- Co(CH3N(CH3)CH2CHN(CH3)CH3) on the Co/Si-terminated CoSi2(110) surface: rev-vdW-DF2 C-C bond length within the adsorbate 1.53 Å